DFT results

La2PdPtGa4Al8 in I4/mmm
functional: GGA-PBEsol
DOS within ~0.4 eV of EF: 0.224 states/eV per atom
isotropic shear modulus μ (Hill approximation): 53.06 GPa
modulus of elasticity (Hill average): 134.9 GPa
elastic stiffness constant C11: 150.4 GPa
elastic stiffness constant C12: 71.35 GPa
elastic stiffness constant C13: 69.11 GPa

RuIrO4 in Pmn21, -1.2% biaxial strain in the (001) plane
functional: SCAN
remark: doubtful: the average over energy may be far from the value at the Fermi level itself, and can even change the other way
DOS within ~0.4 eV of EF: 0.466 states/eV per atom

ordered NbMo2.5W2.5 in P2/c, (001) in-plane biaxial strain of +1%
functional: HSE
DOS within ~0.4 eV of EF: 0.374 states/eV per atom
E(ε) − E(0): 5.688 meV/atom
avg. in-plane stress (+ = tension): 5.565 GPa

Ti2MnCdC in P4/mmm
functional: r²SCAN
remark: doubtful: a missing or small moment may come from starting with too little spin, or none
DOS within ~0.4 eV of EF: 0.698 states/eV per atom

Ti3Ru3IrPt2Sn3 in Imm2, ε = +2.25% along [100], all other strain components zero
functional: GGA-PBEsol
remark: doubtful: the average over energy may be far from the value at the Fermi level itself, and can even change the other way
DOS within ~0.4 eV of EF: 0.418 states/eV per atom

TaTiPt10 in Pmmm
functional: DFT-LDA
DOS within ~0.4 eV of EF: 0.749 states/eV per atom

CaAgCl4 in I4/mcm
functional: OFR2
DOS within ~0.4 eV of EF: 0.371 states/eV per atom

GaBiS2 in C2/c
functional: GGA-PBEsol
DOS within ~0.4 eV of EF: 0.111 states/eV per atom

NbWB2 in Amm2
functional: GGA-PBEsol
remark: doubtful: it relaxed to a cell whose proportions differ from the given one's by over 8%
DOS within ~0.4 eV of EF: 0.350 states/eV per atom

W6Cu7 in R-3m, +3% uniaxial strain along [1-100]
functional: r²SCAN
DOS within ~0.4 eV of EF: 0.631 states/eV per atom
E(ε) − E(0): 6.439 meV/atom
σ_uniaxial (tensile > 0): 6.217 GPa

MnIrCoAl in P42/mmc
functional: r²SCAN
DOS within ~0.4 eV of EF: 0.468 states/eV per atom
spin polarization near the Fermi level: 31.87 %
highest spin magnetic moment among all atomic sites: 3.227 Bohr magnetons
energy relative to the F-43m ordering: 5.436 meV/atom

Ti2TaMoSe8 in Cm
functional: rVV10
DOS within ~0.4 eV of EF: 0.598 states/eV per atom
spin polarization near the Fermi level: 9.08 %
highest spin magnetic moment among all atomic sites: 0.313 Bohr magnetons